Simulation summary

Formula	Symmetry	System	Method	Remark	Result
Ag4Au3	Immm	-	r²SCAN	-	shear modulus 29 GPa; Young's modulus 82 GPa
Rb2W2O7	P21/c	bands: hse06, direction: fastest, kelvin: 300, field: 300, length: 50, deformation: 0.5	ensemble Monte Carlo (on r²SCAN's valleys corrected by HSE06, with an input set by hand)	with an input chosen by hand, with imaginary phonons left out, still rising where the simulation ends	maximum drift velocity of electrons 1.15 10⁷ cm/s
KAuSn	I4/mmm	-	r²SCAN	-	energy of formation -0.35 eV/atom
SnTe2 (01-13)	P-3m1	-	r²SCAN+rVV10	-	surface energy 0.25 J/m2